Calculated properties

| crystal | symmetry | method | remark | result |
|---|---|---|---|---|
| Mg3Ru3Ga2B | P-62m | r2SCAN meta-GGA | - | quadrupole coupling size (Ru) 15.7 MHz; highest NQR line (Ru) 4.71 MHz; field gradient Vzz (Ga) 14.4 ×10²¹ V/m²; field gradient's asymmetry (Ga) 0.00; quadrupole coupling size (Ga) 59.6 MHz; highest NQR line (Ga) 29.8 MHz |
| MgMn2O4 | P21 | r2SCAN+U | - | field gradient Vzz (Mg) 1.72 ×10²¹ V/m²; field gradient's asymmetry (Mg) 0.21; quadrupole coupling size (Mg) 8.28 MHz; highest NQR line (Mg) 2.46 MHz |
| monoclinic P<sub>2</sub>Rb<sub>2</sub>S<sub>7</sub>Y | C2 | r2SCAN with spin–orbit coupling | - | valence spin splitting 4 meV; conduction spin splitting 2 meV |
| hexagonal BaGa<sub>9</sub>Rh<sub>2</sub> | P6/mmm | r2SCAN meta-GGA | - | mean Bader charge (Ba) 1.27 e; mean Bader charge (Rh) -1.13 e; mean Bader charge (Ga) 0.11 e |
| NbNi9Ge2 | P4/mmm | r2SCAN meta-GGA | - | field gradient Vzz (Nb) 2.82 ×10²¹ V/m²; field gradient's asymmetry (Nb) 0.00; quadrupole coupling size (Nb) 21.9 MHz; highest NQR line (Nb) 3.64 MHz; field gradient Vzz (Ge) 0.70 ×10²¹ V/m²; field gradient's asymmetry (Ge) 0.00 |
| SrCo3(P2O7)2 | P21/c | r2SCAN+U | - | magnetic moment 0.00 μB/atom |
| rhombohedral Ga<sub>2</sub>InRhSc<sub>4</sub> | R-3m | r2SCAN meta-GGA | - | states at the Fermi level 0.45 per eV per atom |
| orthorhombic IrPtRuV | Pmmm | r2SCAN meta-GGA | - | formation energy -0.44 eV/atom |
| hexagonal GaZn<sub>5</sub> | P-62m | r2SCAN meta-GGA | - | reflectance (450 nm) 81 %; reflectance (550 nm) 74 %; reflectance (633 nm) 74 %; reflectance (650 nm) 72 % |
| tetragonal ordered SrMg<sub>0.5</sub>Zn<sub>0.5</sub> | P4/mmm | r2SCAN meta-GGA | metallic, and in good metals electrons carry most of the heat | electronic thermal conductivity by Wiedemann Franz at 300 K 25 W/(m K); bulk over shear modulus 1.58; longitudinal sound speed 3.61 km/s; transverse sound speed 2.11 km/s; mean sound speed 2.34 km/s; Debye temperature 218 K; minimum lattice thermal conductivity 0.42 W/(m K) |
| triclinic Ag<sub>2</sub>F<sub>8</sub>SrZn | P-1 | r2SCAN meta-GGA | - | bulk over shear modulus 2.29; longitudinal sound speed 3.98 km/s; transverse sound speed 2.09 km/s; mean sound speed 2.34 km/s; Debye temperature 288 K; minimum lattice thermal conductivity 0.78 W/(m K) |
| GeSbP | Pm | HSE06 hybrid DFT | - | theoretical least direct gap 0.65 eV; theoretical band gap with spin-orbit coupling 0.47 eV; theoretical least direct gap with spin-orbit coupling 0.58 eV |
| Sc3MgN | Pm | r2SCAN meta-GGA | - | electrons per atom (filled shells, Sc 3d) 1.8; band centre from the Fermi level (filled shells, Sc 3d) -1.57 eV; electrons per atom (filled shells, N 2p) 4.2; band centre from the Fermi level (filled shells, N 2p) -4.27 eV |
| rhombohedral BaBi<sub>4</sub>CaO<sub>8</sub> | R3m | r2SCAN meta-GGA | - | field gradient Vzz (Ba) -4.40 ×10²¹ V/m²; field gradient's asymmetry (Ba) 0.00; quadrupole coupling size (Ba) 25.1 MHz; highest NQR line (Ba) 12.5 MHz; field gradient Vzz (Ca) -2.13 ×10²¹ V/m²; field gradient's asymmetry (Ca) 0.00 |
| monoclinic Br<sub>3</sub>CTh<sub>2</sub> | C2/m | r2SCAN+rVV10 | - | energy above hull 4 meV/atom; cohesive energy 5.67 eV/atom; density 7.00 g/cm³; formation energy with spin-orbit coupling -1.518 eV/atom |
| rhombohedral Cd<sub>3</sub>Cu<sub>2</sub>P<sub>10</sub> | R3m | r2SCAN meta-GGA | - | r2SCAN gap without the coupling 1.13 eV |
| V3PdAu | I4mm | r2SCAN meta-GGA | metallic, and in good metals electrons carry most of the heat | bulk over shear modulus 3.04; longitudinal sound speed 4.64 km/s; transverse sound speed 2.22 km/s; mean sound speed 2.49 km/s; Debye temperature 304 K; minimum lattice thermal conductivity 0.85 W/(m K) |
| PdP2S6 | C2 | r2SCAN+rVV10 shifted to the HSE06 gap | - | theoretical onset above band gap 0.23 eV; onset of direct absorption at 10 per μm 1.68 eV; direct absorption at 589 nm 50 per μm; efficiency of an ideal solar cell 0.5 μm thick by direct absorption 25.5 % |
| tetragonal B<sub>2</sub>Ir<sub>5</sub>Mg<sub>2</sub>Pt | P4/mbm | r2SCAN meta-GGA | - | nearest neighbours (Ir–B) 2.13 Å; nearest neighbours (Ir–Pt) 2.68 Å; nearest neighbours (Mg–B) 2.70 Å |
| monoclinic AsBa<sub>3</sub>ClO | P2<sub>1</sub>/m | r2SCAN+rVV10 | - | nearest neighbours (Ba–O) 2.47 Å; nearest neighbours (Ba–As) 3.18 Å; nearest neighbours (Ba–Cl) 3.33 Å |
| monoclinic Se<sub>4</sub>SiSmTl | P2<sub>1</sub>/m | r2SCAN+rVV10 | - | electron effective mass 0.70 m_e |
| SrPt2SnSb | P21/m | r2SCAN meta-GGA | - | formation energy -0.88 eV/atom |
| tetragonal Ce<sub>2</sub>CrIrO<sub>2</sub>P<sub>2</sub> | P-4m2 | r2SCAN meta-GGA | - | permittivity at 633 nm (ε1) 4.5; permittivity at 633 nm (ε2) 9.5 |
| tetragonal Cs<sub>2</sub>F<sub>6</sub>KNi | I4/mmm | r2SCAN+U | elastically unstable | density 4.47 g/cm³ |